Task: estimate the r²SCAN result for a Ga atom (bonded to 4 O and 1 H; to 5 O without the defect; 1.71 Å from the defect) at an O vacancy holding one H (charge -1; as H on metal; the missing O was bonded to 1 In, 1 Ga and 2 Zn; nearest metals Zn at 1.9 Å, Ga at 1.9 Å, In at 2.3 Å, Zn at 2.4 Å and Ga at 3.5 Å) in low-density amorphous InGaZnO4 (5.53 g/cm³) (remark: not checked against measurements; a learned potential made the glass; it may ionize in a larger cell; metals trap two of the electrons, and in HSE06 such forms are almost never as stable as charge +1; without the cell's charged background, about 0.2 eV higher per unit of positive charge; with the core hole its sign may differ).
Answer: initial-state Ga 1s binding-energy shift (relative to its element's mean in the defect-free film) -0.03 eV and initial-state Ga 1s binding-energy shift (relative to the same atom without the defect) -0.11 eV